Relaxed structures from a DFT study of the reaction O-TaCl3(OH)* + H2O → O-TaCl2(OH)2* + HCl (co-reactant's ligand exchange; following O-H* + TaCl5 → O-TaCl4* + HCl and then O-TaCl4* + H2O → O-TaCl3(OH)* + HCl; the grafted Ta is bonded to one O and one OH of the surface) on α-cristobalite SiO2(101) with 4.9 single silanols per nm²

They can include metastable forms, forms that only their symmetry keeps from distorting, and reference structures, such as a clean host or a free molecule. Many lattices were held, and may come from another functional. Learned potentials proposed many of the starting structures, and made any amorphous part.

A slab (3 Cl, 16 H, 65 O, 32 Si and 1 Ta atoms), relaxed in r2SCAN+rVV10 with the first 40 atoms held:
117
Lattice="12.8567 0 0 -2.0524 12.6918 0 0 0 25" pbc="T T F"
H 7.08 2.814 6
H 3.353 5.987 6
H -0.375 9.16 6
H 8.755 12.333 6
H 1.73 0.184 6.474
H 10.859 3.357 6.474
H 7.132 6.53 6.474
H 3.405 9.703 6.474
O 5.86 1.102 7.332
O 2.133 4.275 7.332
O 11.262 7.448 7.332
O 7.535 10.621 7.332
Si 6.589 2.542 7.355
Si 2.862 5.715 7.355
Si -0.866 8.888 7.355
Si 8.264 12.061 7.355
Si 2.254 0.295 7.843
O 9.267 0.518 7.774
Si 11.383 3.467 7.843
O 5.539 3.691 7.774
Si 7.656 6.64 7.843
O 1.812 6.864 7.774
Si 3.929 9.813 7.843
O 10.941 10.037 7.774
O 0 2.816 7.898
O 9.129 5.989 7.898
O 5.402 9.162 7.898
O 1.675 12.335 7.898
Si 5.232 0.017 8.345
O 2.383 1.84 8.29
Si 1.505 3.19 8.345
O 11.512 5.013 8.29
Si 10.634 6.363 8.345
O 7.785 8.186 8.29
Si 6.907 9.536 8.345
O 4.058 11.358 8.29
O 7.806 2.577 8.414
O 4.078 5.75 8.414
O 0.351 8.923 8.414
O 9.481 12.096 8.414
Si 9.104 1.717 8.86
O 10.407 2.673 8.867
Si 5.379 4.893 8.852
O 6.681 5.849 8.865
Si 1.653 8.064 8.852
O 2.952 9.026 8.865
Si 10.782 11.238 8.854
O -0.774 12.196 8.865
O 5.22 0.68 9.817
O 1.505 3.84 9.818
O 10.648 7.002 9.826
O 6.938 10.207 9.809
O 1.485 7.471 10.346
O 8.908 1.144 10.366
O 5.189 4.322 10.352
O 10.608 10.656 10.353
O 5.453 8.535 11.169
Si 6.245 9.944 11.234
Si 4.532 0.491 11.26
O 0.013 2.22 11.257
Si 0.811 3.633 11.255
O 9.194 5.348 11.261
Si 9.969 6.774 11.267
O 1.656 11.786 11.255
O 3.56 1.726 11.607
O -0.193 4.861 11.564
O 8.946 7.987 11.58
O 5.207 11.141 11.564
Si 9.359 1.348 11.913
Si 5.648 4.569 11.887
Si 1.937 7.736 11.882
Si 11.048 10.898 11.896
O 10.834 0.762 12.185
O 7.11 3.949 12.165
O 5.788 6.14 12.226
O 3.412 7.159 12.186
O 2.036 9.322 12.166
O -0.34 10.301 12.205
O -1.7 12.471 12.233
O 9.453 2.912 12.296
O 5.723 0.466 12.358
Si 12.385 1.158 12.394
O 1.969 3.684 12.378
Si 8.66 4.315 12.401
O 11.123 6.827 12.401
Si 4.972 7.523 12.354
O 7.392 9.974 12.372
Si 1.214 10.689 12.364
Si -0.402 5.968 12.735
Si 8.716 9.11 12.729
Si 4.956 12.262 12.696
O 8.301 0.528 12.849
Si 3.295 2.842 12.766
O 4.576 3.832 12.845
O 0.868 6.968 12.824
O 9.98 10.113 12.828
O 5.297 8.257 13.771
O 1.606 11.321 13.816
O -0.21 1.82 13.857
O 8.901 5.002 13.859
O -0.746 5.236 14.147
H 6.208 8.178 14.098
O 8.349 8.387 14.142
O 4.536 11.431 14.085
H 0.704 1.786 14.18
O 2.917 2.169 14.183
H 9.809 4.959 14.194
H 4.926 10.542 14.175
H 8.755 7.533 14.333
H -0.294 4.411 14.356
H 3.608 1.623 14.624
O 4.858 0.656 15.21
Cl 2.874 9.134 15.492
Ta 2.552 11.439 15.464
H 5.499 1.128 15.753
Cl 0.72 11.539 16.793
Cl 4.182 11.625 17.154

A slab (3 Cl, 16 H, 65 O, 32 Si and 1 Ta atoms), relaxed in r2SCAN+rVV10 with the first 40 atoms held:
117
Lattice="12.8567 0 0 -2.0524 12.6918 0 0 0 25" pbc="T T F"
H 7.08 2.814 6
H 3.353 5.987 6
H -0.375 9.16 6
H 8.755 12.333 6
H 1.73 0.184 6.474
H 10.859 3.357 6.474
H 7.132 6.53 6.474
H 3.405 9.703 6.474
O 5.86 1.102 7.332
O 2.133 4.275 7.332
O 11.262 7.448 7.332
O 7.535 10.621 7.332
Si 6.589 2.542 7.355
Si 2.862 5.715 7.355
Si -0.866 8.888 7.355
Si 8.264 12.061 7.355
Si 2.254 0.295 7.843
O 9.267 0.518 7.774
Si 11.383 3.467 7.843
O 5.539 3.691 7.774
Si 7.656 6.64 7.843
O 1.812 6.864 7.774
Si 3.929 9.813 7.843
O 10.941 10.037 7.774
O 0 2.816 7.898
O 9.129 5.989 7.898
O 5.402 9.162 7.898
O 1.675 12.335 7.898
Si 5.232 0.017 8.345
O 2.383 1.84 8.29
Si 1.505 3.19 8.345
O 11.512 5.013 8.29
Si 10.634 6.363 8.345
O 7.785 8.186 8.29
Si 6.907 9.536 8.345
O 4.058 11.358 8.29
O 7.806 2.577 8.414
O 4.078 5.75 8.414
O 0.351 8.923 8.414
O 9.481 12.096 8.414
Si 5.376 4.888 8.85
Si 1.653 8.066 8.844
Si 9.107 1.72 8.853
O 10.408 2.676 8.865
O 6.677 5.847 8.865
O 2.952 9.026 8.869
Si 10.786 11.239 8.857
O -0.772 12.198 8.863
O 5.227 0.668 9.824
O 1.525 3.874 9.798
O 10.627 7.007 9.827
O 6.91 10.172 9.828
O 5.165 4.265 10.324
O 1.471 7.479 10.34
O 8.931 1.139 10.353
O 10.651 10.669 10.366
O 0.081 2.206 11.204
Si 0.842 3.636 11.232
Si 4.571 0.461 11.278
O 9.174 5.405 11.312
Si 9.974 6.814 11.293
O 5.458 8.553 11.314
Si 6.269 9.952 11.29
O 1.757 11.717 11.288
O 3.554 1.654 11.641
O -0.193 4.828 11.556
O 8.988 8.049 11.627
O 5.247 11.176 11.607
Si 5.674 4.497 11.846
Si 9.434 1.393 11.876
Si 1.947 7.652 11.871
Si -1.755 10.922 11.906
O 10.899 0.779 12.139
O 7.135 3.855 12.064
O 5.823 6.073 12.136
O 3.427 7.083 12.149
O 9.541 2.96 12.22
O -0.285 10.316 12.229
O -1.623 12.496 12.235
O 2.017 3.692 12.335
O 2.051 9.233 12.274
O 5.76 0.476 12.379
Si 12.446 1.176 12.364
Si 8.653 4.305 12.39
O 11.165 6.829 12.389
Si 4.996 7.427 12.395
O 7.437 10.011 12.399
Si 1.274 10.655 12.406
Si -0.404 5.921 12.74
Si 5.044 12.342 12.701
O 8.382 0.604 12.838
Si 3.309 2.82 12.756
O 4.618 3.767 12.833
O 0.896 6.893 12.828
Si 8.772 9.166 12.794
O 10.037 10.172 12.851
O -0.17 1.882 13.811
O 8.734 4.888 13.893
O 5.362 7.915 13.891
H 2.776 9.074 13.947
O 1.741 11.244 13.859
H 0.743 1.864 14.144
O -0.731 5.181 14.144
O 2.85 2.192 14.175
O 4.72 11.631 14.172
H -0.432 4.271 14.264
H 9.597 5.13 14.25
O 8.596 8.515 14.257
H 7.744 8.1 14.445
H 4.686 8.399 14.408
H 3.481 1.684 14.714
H 5.47 11.381 14.731
O 3.223 9.282 14.789
Ta 2.805 11.042 15.446
Cl 4.948 0.687 15.856
Cl 1.103 10.572 16.854
Cl 4.551 10.677 16.97

A slab (3 Cl, 18 H, 66 O, 32 Si and 1 Ta atoms), relaxed in r2SCAN+rVV10 with the first 40 atoms held:
120
Lattice="12.8567 0 0 -2.0524 12.6918 0 0 0 25" pbc="T T F"
H 7.08 2.814 6
H 3.353 5.987 6
H -0.375 9.16 6
H 8.755 12.333 6
H 1.73 0.184 6.474
H 10.859 3.357 6.474
H 7.132 6.53 6.474
H 3.405 9.703 6.474
O 5.86 1.102 7.332
O 2.133 4.275 7.332
O 11.262 7.448 7.332
O 7.535 10.621 7.332
Si 6.589 2.542 7.355
Si 2.862 5.715 7.355
Si -0.866 8.888 7.355
Si 8.264 12.061 7.355
Si 2.254 0.294 7.843
O 9.266 0.518 7.774
Si 11.383 3.467 7.843
O 5.539 3.691 7.774
Si 7.656 6.64 7.843
O 1.812 6.864 7.774
Si 3.929 9.813 7.843
O 10.942 10.037 7.774
O 0 2.816 7.898
O 9.129 5.989 7.898
O 5.402 9.162 7.898
O 1.675 12.335 7.898
Si 5.232 0.017 8.345
O 2.383 1.84 8.29
Si 1.505 3.19 8.345
O 11.512 5.013 8.29
Si 10.634 6.363 8.345
O 7.785 8.186 8.29
Si 6.907 9.536 8.345
O 4.058 11.358 8.29
O 7.806 2.577 8.414
O 4.078 5.75 8.414
O 0.351 8.923 8.414
O 9.48 12.096 8.414
Si 1.65 8.064 8.845
Si 10.776 11.238 8.844
Si 9.107 1.719 8.851
O 10.41 2.674 8.867
Si 5.378 4.893 8.851
O 6.682 5.847 8.866
O 2.952 9.021 8.869
O -0.774 12.191 8.87
O 5.271 0.679 9.817
O 1.531 3.798 9.842
O 10.669 6.995 9.832
O 6.916 10.178 9.831
O 8.936 1.128 10.346
O 5.182 4.317 10.344
O 1.449 7.457 10.328
O 10.538 10.642 10.322
O 1.864 11.658 11.221
Si 4.662 0.402 11.281
Si 0.95 3.549 11.324
O 9.338 5.264 11.268
Si 10.065 6.709 11.3
O 5.605 8.435 11.269
Si 6.352 9.868 11.311
O 0.176 2.127 11.362
O 3.629 1.566 11.691
O -0.087 4.733 11.691
O 9.02 7.872 11.692
Si 2.017 7.654 11.829
O -0.231 10.132 11.847
Si -1.713 10.776 11.813
O 5.297 11.018 11.755
Si 9.49 1.299 11.86
Si 5.751 4.482 11.852
O 10.959 0.651 12.034
O 7.222 3.83 11.973
O 3.478 6.991 11.987
O 2.176 9.221 12.189
Si 1.274 10.556 12.245
O -1.56 12.327 12.246
O 9.615 2.853 12.278
O 5.875 6.035 12.279
O 5.863 0.417 12.366
Si 12.499 0.996 12.39
O 2.141 3.592 12.413
Si 8.741 4.215 12.353
O 11.253 6.73 12.401
Si 5.002 7.39 12.353
O 7.556 9.906 12.382
O 8.46 0.515 12.832
Si 3.451 2.73 12.815
O 4.75 3.691 12.837
Si -0.268 5.907 12.787
O 0.997 6.911 12.84
Si 8.862 9.043 12.81
O 10.172 9.988 12.824
Si 5.115 12.249 12.781
O 1.328 11.187 13.73
O 8.766 4.846 13.845
O 5.159 8.073 13.819
O -0.108 1.452 13.939
H -0.256 2.369 14.194
H 9.609 5.119 14.22
O -0.475 5.181 14.233
O 3.163 2.122 14.282
O 8.7 8.457 14.306
O 4.802 11.726 14.307
H 4.379 8.217 14.375
H 7.857 8.049 14.528
H 4.725 10.775 14.475
H 3.788 1.498 14.676
H 1.312 0.436 14.962
H -0.147 5.643 15.011
H 3.452 12.311 15.047
O -0.268 12.465 15.499
O 2.637 12.631 15.544
Cl -0.518 9.353 15.584
Ta 0.961 11.094 15.594
Cl 2.882 9.514 15.662
H 4.97 0.106 16.456
Cl 1.3 11.392 17.902

A slab (3 Cl, 18 H, 66 O, 32 Si and 1 Ta atoms), relaxed in r2SCAN+rVV10 with the first 40 atoms held:
120
Lattice="12.8567 0 0 -2.0524 12.6918 0 0 0 25" pbc="T T F"
H 7.08 2.814 6
H 3.353 5.987 6
H -0.375 9.16 6
H 8.755 12.333 6
H 1.73 0.184 6.474
H 10.859 3.357 6.474
H 7.132 6.53 6.474
H 3.405 9.703 6.474
O 5.86 1.102 7.332
O 2.133 4.275 7.332
O 11.262 7.448 7.332
O 7.535 10.621 7.332
Si 6.589 2.542 7.355
Si 2.862 5.715 7.355
Si -0.866 8.888 7.355
Si 8.264 12.061 7.355
Si 2.254 0.294 7.843
O 9.266 0.518 7.774
Si 11.383 3.467 7.843
O 5.539 3.691 7.774
Si 7.656 6.64 7.843
O 1.812 6.864 7.774
Si 3.929 9.813 7.843
O 10.942 10.037 7.774
O 0 2.816 7.898
O 9.129 5.989 7.898
O 5.402 9.162 7.898
O 1.675 12.335 7.898
Si 5.232 0.017 8.345
O 2.383 1.84 8.29
Si 1.505 3.19 8.345
O 11.512 5.013 8.29
Si 10.634 6.363 8.345
O 7.785 8.186 8.29
Si 6.907 9.536 8.345
O 4.058 11.358 8.29
O 7.806 2.577 8.414
O 4.078 5.75 8.414
O 0.351 8.923 8.414
O 9.48 12.096 8.414
Si 5.378 4.89 8.845
Si 1.653 8.065 8.85
Si 10.777 11.237 8.846
Si 9.106 1.719 8.852
O 10.41 2.674 8.867
O 6.68 5.848 8.866
O 2.953 9.025 8.867
O -0.775 12.192 8.87
O 5.258 0.703 9.803
O 1.53 3.801 9.84
O 10.678 6.994 9.831
O 6.888 10.188 9.831
O 8.937 1.127 10.348
O 5.178 4.266 10.316
O 1.485 7.477 10.346
O 10.552 10.642 10.328
O 1.894 11.658 11.209
Si 4.659 0.421 11.268
Si 0.967 3.564 11.33
O 9.363 5.268 11.287
Si 10.083 6.715 11.304
O 5.611 8.456 11.304
Si 6.358 9.888 11.329
O 0.197 2.139 11.388
O 3.612 1.563 11.699
O -0.073 4.745 11.696
O 9.037 7.879 11.685
Si 5.78 4.441 11.808
Si -1.696 10.772 11.819
O 5.306 11.021 11.83
Si 9.502 1.299 11.857
O 7.25 3.783 11.916
Si 2.052 7.668 11.852
O -0.206 10.147 11.857
O 10.973 0.647 12.018
O 3.515 7.014 12.029
O 5.927 6.004 12.169
O 2.193 9.235 12.233
Si 1.298 10.575 12.249
O 5.885 0.471 12.32
O 9.645 2.851 12.275
Si 8.749 4.202 12.343
O -1.55 12.325 12.253
Si 12.506 0.992 12.383
O 2.169 3.622 12.403
O 11.276 6.749 12.399
Si 5.065 7.35 12.357
O 7.594 9.935 12.362
O 8.483 0.517 12.843
Si 3.466 2.743 12.816
O 4.785 3.678 12.82
Si -0.249 5.922 12.791
O 1.024 6.914 12.847
Si 8.875 9.048 12.806
O 10.2 9.976 12.835
Si 5.106 12.295 12.796
O 1.364 11.265 13.714
O 8.715 4.812 13.842
O -0.122 1.434 13.949
O 5.333 7.862 13.872
H -0.256 2.354 14.206
O -0.462 5.194 14.235
H 9.516 5.191 14.215
O 3.178 2.165 14.288
O 8.67 8.444 14.289
O 4.712 11.822 14.329
H 4.621 8.269 14.385
H 7.792 8.1 14.491
H 3.796 1.531 14.694
H 3.966 12.357 14.719
H 1.014 0.49 14.903
H 4.15 10.608 14.908
H -0.16 5.665 15.017
O 4.543 0.07 15.526
O -0.496 12.566 15.456
Cl -0.088 9.371 15.597
Cl 3.373 9.685 15.605
Ta 0.942 11.461 15.55
H 4.796 0.352 16.415
Cl 1.281 11.43 17.872

A slab (3 Cl, 18 H, 66 O, 32 Si and 1 Ta atoms), relaxed in r2SCAN+rVV10 with the first 40 atoms held:
120
Lattice="12.8567 0 0 -2.0524 12.6918 0 0 0 25" pbc="T T F"
H 7.08 2.814 6
H 3.353 5.987 6
H -0.375 9.16 6
H 8.755 12.333 6
H 1.73 0.184 6.474
H 10.859 3.357 6.474
H 7.132 6.53 6.474
H 3.405 9.703 6.474
O 5.86 1.102 7.332
O 2.133 4.275 7.332
O 11.262 7.448 7.332
O 7.535 10.621 7.332
Si 6.589 2.542 7.355
Si 2.862 5.715 7.355
Si -0.866 8.888 7.355
Si 8.264 12.061 7.355
Si 2.254 0.295 7.843
O 9.267 0.518 7.774
Si 11.383 3.467 7.843
O 5.539 3.691 7.774
Si 7.656 6.64 7.843
O 1.812 6.864 7.774
Si 3.929 9.813 7.843
O 10.941 10.037 7.774
O 0 2.816 7.898
O 9.129 5.989 7.898
O 5.402 9.162 7.898
O 1.675 12.335 7.898
Si 5.232 0.017 8.345
O 2.383 1.84 8.29
Si 1.505 3.19 8.345
O 11.512 5.013 8.29
Si 10.634 6.363 8.345
O 7.785 8.186 8.29
Si 6.907 9.536 8.345
O 4.058 11.358 8.29
O 7.806 2.577 8.414
O 4.078 5.75 8.414
O 0.351 8.923 8.414
O 9.481 12.096 8.414
Si 5.381 4.897 8.844
Si 10.775 11.237 8.85
Si 9.104 1.72 8.852
O 10.411 2.671 8.866
O 6.683 5.85 8.865
Si 1.65 8.064 8.854
O 2.952 9.021 8.867
O -0.773 12.189 8.87
O 5.266 0.642 9.833
O 10.689 7.007 9.819
O 6.921 10.174 9.828
O 1.545 3.771 9.855
O 5.193 4.334 10.343
O 1.453 7.479 10.347
O 10.524 10.666 10.338
O 8.888 1.167 10.353
O 9.289 5.29 11.22
Si 4.63 0.392 11.291
O 0.124 2.123 11.35
Si 0.92 3.536 11.323
Si 10.044 6.723 11.263
O 5.476 8.519 11.261
Si 6.288 9.921 11.288
O 1.792 11.668 11.272
O 3.619 1.605 11.636
O -0.087 4.752 11.646
O 8.99 7.894 11.601
O 5.291 11.129 11.668
Si 9.416 1.33 11.875
Si 5.737 4.541 11.852
Si 1.967 7.657 11.875
O -0.307 10.157 11.927
Si 11.067 10.788 11.856
O 10.88 0.665 12.014
O 7.202 3.894 12.033
O 3.443 7.03 12.057
O 9.572 2.883 12.312
O 5.859 6.099 12.267
O 2.088 9.226 12.264
Si 1.202 10.574 12.31
O -1.664 12.337 12.322
O 5.79 0.421 12.415
Si 12.407 1.023 12.392
Si 8.741 4.267 12.356
O 11.207 6.742 12.384
Si 4.972 7.447 12.371
O 7.472 9.898 12.388
O 2.08 3.535 12.459
Si 3.454 2.749 12.771
O 4.704 3.763 12.817
Si -0.332 5.887 12.782
O 0.946 6.873 12.85
Si 8.772 9.011 12.757
O 10.07 9.972 12.828
Si 5.061 12.258 12.808
O 8.386 0.566 12.852
O 8.991 4.912 13.831
O 1.256 11.217 13.794
O 12.597 1.538 13.931
O 5.226 8.037 13.866
H 8.688 5.815 14
H 12.414 2.46 14.146
H 4.754 8.832 14.145
O -0.582 5.149 14.208
O 8.522 8.24 14.168
O 4.824 11.532 14.233
O 3.325 2.071 14.253
H 11.362 5.178 14.52
H 7.622 8.312 14.509
H 4.068 1.513 14.56
H 4.1 11.883 14.778
H 2.261 1.076 14.964
H 0.932 0.244 15.15
O 1.854 0.3 15.443
O 2.487 12.656 15.608
Cl -0.98 10.18 15.703
Ta 1.089 11.244 15.689
Cl 2.411 9.365 15.878
H 4.765 0.32 16.477
Cl 1.067 11.63 18.006

A slab (3 Cl, 18 H, 66 O, 32 Si and 1 Ta atoms), relaxed in r2SCAN+rVV10 with the first 40 atoms held:
120
Lattice="12.8567 0 0 -2.0524 12.6918 0 0 0 25" pbc="T T F"
H 7.08 2.814 6
H 3.353 5.987 6
H -0.375 9.16 6
H 8.755 12.333 6
H 1.73 0.184 6.474
H 10.859 3.357 6.474
H 7.132 6.53 6.474
H 3.405 9.703 6.474
O 5.86 1.102 7.332
O 2.133 4.275 7.332
O 11.262 7.448 7.332
O 7.535 10.621 7.332
Si 6.589 2.542 7.355
Si 2.862 5.715 7.355
Si -0.866 8.888 7.355
Si 8.264 12.061 7.355
Si 2.254 0.295 7.843
O 9.267 0.518 7.774
Si 11.383 3.467 7.843
O 5.539 3.691 7.774
Si 7.656 6.64 7.843
O 1.812 6.864 7.774
Si 3.929 9.813 7.843
O 10.941 10.037 7.774
O 0 2.816 7.898
O 9.129 5.989 7.898
O 5.402 9.162 7.898
O 1.675 12.335 7.898
Si 5.232 0.017 8.345
O 2.383 1.84 8.29
Si 1.505 3.19 8.345
O 11.512 5.013 8.29
Si 10.634 6.363 8.345
O 7.785 8.186 8.29
Si 6.907 9.536 8.345
O 4.058 11.358 8.29
O 7.806 2.577 8.414
O 4.078 5.75 8.414
O 0.351 8.923 8.414
O 9.481 12.096 8.414
Si 5.377 4.89 8.85
Si 1.65 8.064 8.849
Si 9.105 1.719 8.859
O 10.408 2.674 8.865
O 6.679 5.848 8.866
O 2.952 9.022 8.868
Si 10.786 11.239 8.856
O -0.773 12.2 8.864
O 5.227 0.681 9.816
O 1.522 3.856 9.807
O 10.639 7.009 9.825
O 6.916 10.185 9.823
O 5.181 4.282 10.333
O 1.444 7.469 10.335
O 8.92 1.152 10.367
O 10.653 10.662 10.362
O 0.053 2.203 11.221
Si 0.832 3.624 11.239
O 5.465 8.532 11.249
Si 4.561 0.469 11.266
O 9.198 5.347 11.252
Si 9.979 6.769 11.275
Si 6.264 9.937 11.277
O 1.727 11.737 11.259
O 3.556 1.673 11.629
O -0.191 4.831 11.557
O 8.96 7.973 11.632
O 5.239 11.142 11.627
Si 9.396 1.364 11.906
Si 5.663 4.525 11.86
Si 1.933 7.679 11.864
Si -1.756 10.91 11.904
O 7.127 3.899 12.119
O 3.404 7.059 12.091
O 10.871 0.768 12.16
O 5.809 6.098 12.169
O 2.066 9.257 12.197
O -0.286 10.319 12.241
O -1.652 12.483 12.243
O 9.5 2.928 12.292
Si 4.952 7.45 12.35
O 5.751 0.469 12.362
Si 12.42 1.165 12.375
O 1.995 3.677 12.356
Si 8.663 4.307 12.383
O 11.144 6.803 12.396
O 7.441 9.976 12.382
Si 1.284 10.65 12.373
Si -0.397 5.926 12.738
Si 4.999 12.293 12.733
Si 3.305 2.821 12.76
O 4.602 3.789 12.835
O 0.88 6.919 12.828
Si 8.77 9.125 12.759
O 10.028 10.135 12.828
O 8.344 0.562 12.854
O -0.184 1.861 13.826
O 8.838 5.005 13.845
O 5.269 8.027 13.824
O 1.754 11.282 13.812
O -0.735 5.179 14.142
H 0.728 1.823 14.159
O 2.898 2.181 14.187
H 9.739 5.025 14.196
O 8.529 8.474 14.231
O 4.622 11.565 14.176
H -0.376 4.294 14.281
H 8.4 7.519 14.272
H 4.547 8.385 14.369
H 5.406 11.04 14.628
H 3.583 1.658 14.655
H 6.908 9.573 14.932
O 4.884 0.744 15.252
O 6.537 10.395 15.3
Ta 2.731 11.52 15.416
Cl 3.066 9.167 15.614
H 5.514 1.267 15.76
H 6.296 10.221 16.218
Cl 0.893 11.516 16.765
Cl 4.312 11.75 17.189

A slab (3 Cl, 18 H, 66 O, 32 Si and 1 Ta atoms), relaxed in r2SCAN+rVV10 with the first 40 atoms held:
120
Lattice="12.8567 0 0 -2.0524 12.6918 0 0 0 25" pbc="T T F"
H 7.08 2.814 6
H 3.353 5.987 6
H -0.375 9.16 6
H 8.755 12.333 6
H 1.73 0.184 6.474
H 10.859 3.357 6.474
H 7.132 6.53 6.474
H 3.405 9.703 6.474
O 5.86 1.102 7.332
O 2.133 4.275 7.332
O 11.262 7.448 7.332
O 7.535 10.621 7.332
Si 6.589 2.542 7.355
Si 2.862 5.715 7.355
Si -0.866 8.888 7.355
Si 8.264 12.061 7.355
Si 2.254 0.295 7.843
O 9.267 0.518 7.774
Si 11.383 3.467 7.843
O 5.539 3.691 7.774
Si 7.656 6.64 7.843
O 1.812 6.864 7.774
Si 3.929 9.813 7.843
O 10.941 10.037 7.774
O 0 2.816 7.898
O 9.129 5.989 7.898
O 5.402 9.162 7.898
O 1.675 12.335 7.898
Si 5.232 0.017 8.345
O 2.383 1.84 8.29
Si 1.505 3.19 8.345
O 11.512 5.013 8.29
Si 10.634 6.363 8.345
O 7.785 8.186 8.29
Si 6.907 9.536 8.345
O 4.058 11.358 8.29
O 7.806 2.577 8.414
O 4.078 5.75 8.414
O 0.351 8.923 8.414
O 9.481 12.096 8.414
Si 1.647 8.061 8.843
Si 10.775 11.239 8.843
Si 9.107 1.719 8.852
O 10.409 2.674 8.865
Si 5.38 4.895 8.855
O 6.683 5.849 8.864
O 2.951 9.019 8.869
O -0.771 12.186 8.869
O 5.259 0.634 9.844
O 1.541 3.832 9.823
O 10.665 7.01 9.823
O 6.954 10.167 9.834
O 8.921 1.135 10.347
O 1.425 7.419 10.306
O 10.524 10.659 10.328
O 5.202 4.342 10.363
O 0.182 2.106 11.242
O 9.3 5.296 11.249
Si 4.66 0.39 11.322
Si 0.922 3.543 11.282
Si 10.05 6.729 11.284
O 5.588 8.455 11.253
Si 6.356 9.877 11.302
O 1.827 11.666 11.32
O 3.652 1.586 11.709
O -0.134 4.707 11.655
O 9.019 7.911 11.671
O 5.322 11.058 11.693
Si 1.981 7.607 11.81
Si -1.728 10.826 11.813
Si 9.475 1.32 11.86
Si 5.733 4.528 11.886
O -0.27 10.143 11.87
O 10.95 0.688 12.022
O 3.458 6.975 11.959
O 7.204 3.893 12.062
O 2.13 9.179 12.14
O -1.565 12.374 12.241
O 9.588 2.878 12.264
O 5.848 6.081 12.324
Si 4.96 7.432 12.343
Si 1.243 10.513 12.289
O 5.852 0.39 12.422
Si 12.489 1.053 12.351
O 2.105 3.601 12.379
Si 8.746 4.253 12.367
O 11.238 6.762 12.381
O 7.529 9.893 12.42
O 8.454 0.527 12.835
Si 3.42 2.764 12.804
Si -0.324 5.874 12.76
O 0.973 6.839 12.812
Si 8.867 9.061 12.804
O 10.146 10.059 12.849
Si 5.126 12.234 12.784
O 4.709 3.737 12.853
O -0.21 1.715 13.824
O 8.89 4.919 13.842
O 5.052 8.199 13.775
O 1.326 11.004 13.823
H 9.783 4.972 14.208
O -0.674 5.244 14.219
H 0.556 1.434 14.345
O 3.062 2.181 14.271
O 8.811 8.452 14.303
O 4.863 11.571 14.264
H 4.281 8.165 14.363
H 5.22 10.681 14.382
H -0.24 4.421 14.469
H 8.271 7.671 14.457
H 3.667 1.596 14.732
H -1.422 9.691 14.855
O -0.528 9.377 15.057
H -0.591 8.475 15.395
Cl 2.311 8.599 15.437
H 3.559 11.782 15.428
Ta 1.24 10.723 15.708
Cl -0.447 12.357 15.854
O 2.771 11.701 16.021
Cl 0.748 10.077 17.899

A slab (3 Cl, 18 H, 66 O, 32 Si and 1 Ta atoms), relaxed in r2SCAN+rVV10 with the first 40 atoms held:
120
Lattice="12.8567 0 0 -2.0524 12.6918 0 0 0 25" pbc="T T F"
H 7.08 2.814 6
H 3.353 5.987 6
H -0.375 9.16 6
H 8.755 12.333 6
H 1.73 0.184 6.474
H 10.859 3.357 6.474
H 7.132 6.53 6.474
H 3.405 9.703 6.474
O 5.86 1.102 7.332
O 2.133 4.275 7.332
O 11.262 7.448 7.332
O 7.535 10.621 7.332
Si 6.589 2.542 7.355
Si 2.862 5.715 7.355
Si -0.866 8.888 7.355
Si 8.264 12.061 7.355
Si 2.254 0.294 7.843
O 9.266 0.518 7.774
Si 11.383 3.467 7.843
O 5.539 3.691 7.774
Si 7.656 6.64 7.843
O 1.812 6.864 7.774
Si 3.929 9.813 7.843
O 10.942 10.037 7.774
O 0 2.816 7.898
O 9.129 5.989 7.898
O 5.402 9.162 7.898
O 1.675 12.335 7.898
Si 5.232 0.017 8.345
O 2.383 1.84 8.29
Si 1.505 3.19 8.345
O 11.512 5.013 8.29
Si 10.634 6.363 8.345
O 7.785 8.186 8.29
Si 6.907 9.536 8.345
O 4.058 11.358 8.29
O 7.806 2.577 8.414
O 4.078 5.75 8.414
O 0.351 8.923 8.414
O 9.48 12.096 8.414
Si 9.106 1.72 8.85
Si 1.648 8.061 8.845
Si 10.775 11.239 8.843
O 10.41 2.674 8.866
Si 5.379 4.894 8.854
O 6.682 5.849 8.865
O 2.951 9.019 8.869
O -0.771 12.186 8.87
O 5.266 0.644 9.838
O 1.554 3.824 9.827
O 10.667 7.01 9.823
O 6.942 10.168 9.835
O 8.914 1.135 10.342
O 1.431 7.43 10.316
O 10.524 10.657 10.329
O 5.199 4.334 10.358
O 0.167 2.124 11.25
Si 4.658 0.401 11.312
Si 0.935 3.547 11.287
O 9.3 5.302 11.252
Si 10.048 6.735 11.284
O 5.581 8.465 11.272
Si 6.353 9.886 11.31
O 1.824 11.677 11.297
O -0.1 4.738 11.642
O 3.651 1.597 11.696
O 9.021 7.92 11.664
O 5.325 11.067 11.715
Si 9.476 1.325 11.85
Si 1.983 7.629 11.821
Si -1.727 10.829 11.814
Si 5.736 4.522 11.877
O -0.266 10.147 11.879
O 10.947 0.681 12.002
O 7.208 3.885 12.047
O 3.453 6.986 11.985
O 2.136 9.201 12.148
O 9.6 2.883 12.248
O -1.572 12.378 12.237
Si 12.48 1.056 12.346
O 5.853 6.078 12.302
Si 1.248 10.539 12.284
O 5.846 0.4 12.416
O 2.105 3.589 12.399
Si 8.746 4.251 12.362
O 11.236 6.766 12.383
Si 4.965 7.427 12.356
O 7.542 9.91 12.412
O 8.455 0.545 12.833
Si 3.431 2.758 12.811
O 4.714 3.739 12.85
Si -0.319 5.885 12.758
O 0.953 6.891 12.833
Si 8.867 9.064 12.804
Si 5.123 12.257 12.789
O 10.165 10.044 12.856
O -0.226 1.717 13.82
O 8.874 4.905 13.842
O 5.088 8.149 13.806
O 1.318 11.049 13.809
H 9.762 4.978 14.216
O -0.666 5.24 14.209
O 3.106 2.159 14.277
O 8.795 8.451 14.298
O 4.84 11.644 14.285
H 0.453 1.339 14.396
H 4.3 8.204 14.366
H -0.219 4.424 14.463
H 8.21 7.706 14.464
H 5.312 10.837 14.52
H 3.749 1.622 14.747
H -1.298 9.627 14.7
H -0.222 8.49 14.833
O -0.48 9.366 15.152
H 3.494 11.929 15.379
Cl 2.379 8.733 15.481
Ta 1.215 10.817 15.711
Cl -0.585 12.323 15.798
O 2.698 11.89 15.963
Cl 0.84 10.28 17.942
